BaYIn2 (P4/mmm)
functional: LDA
theoretical band gap Eg: 0.00 eV

(101̄0)-oriented Bi₂PTi₆ surface (P6̄2m, no. 189), 18.8 Å thick film
functional: MACE-MPA-0 (machine-learned potential)
specific surface energy: 1.11 J m-2

(100)-oriented Ag₂SnTe₃ surface (Cmc2₁, no. 36), 6.7 Å thick film
functional: r²SCAN
ionization potential: 5.37 eV

Co₅Mn₃ (Pmm2, no. 25)
functional: LDA
electronic density of states near the Fermi level (within about 0.4 eV): 1.344 states/eV per atom
spin polarization around the Fermi energy: 2.90 %
maximum spin magnetic moment on a single atom: 1.293 μB

Sr2IrNi (R3m), Ru substituting for Ir, 1 in 7
functional: PBEsol
electronic density of states near the Fermi level (within about 0.4 eV): 1.134 states/eV per atom
spin polarization around the Fermi energy: -10.69 %
M_tot per cell: 2.242 μB
maximum spin magnetic moment on a single atom: 0.651 μB

(001)-oriented CoSSe surface (P2₁3, no. 198), 8.3 Å thick film
functional: v2-sregTM
electronic density of states near the Fermi level (within about 0.2 eV): 0.565 states/eV per atom

TaW₂ (I4/mmm, no. 139), vanadium substitutional on W, 1/18 substitution
functional: PBEsol
electronic density of states near the Fermi level (within about 0.4 eV): 0.521 states/eV per atom

(111)-oriented Cl₆NbRb₂ surface (Fm3̄m, no. 225), 11.5 Å thick film
functional: r²SCAN
work function: 3.95 eV